{"compound": "(101) surface of α-cristobalite SiO2 with a single-silanol density of 4.9 nm⁻²", "system": "etch step (*O)3Si(OCH3) + HF(g) + H2O(g) → (*O)3SiF + CH3OH(g) + H2O(g) (HF replacing OCH3, with H2O as the proton's relay), 1.63 nm² surface cell", "method": "HSE06-D3(BJ)//r2SCAN+rVV10 with a CCSD(T) cluster correction", "remark": "not checked against measurements", "combined adsorption energy E_ads of both molecules in the pre-reaction complex (negative if favourable) [eV]": -1.27, "overall reaction energy (isolated reactants to isolated products) [eV]": -0.16, "ΔE (separated reactants → adsorbed products) [eV]": -1.15, "energy change on desorption of both gaseous product molecules [eV]": 0.99}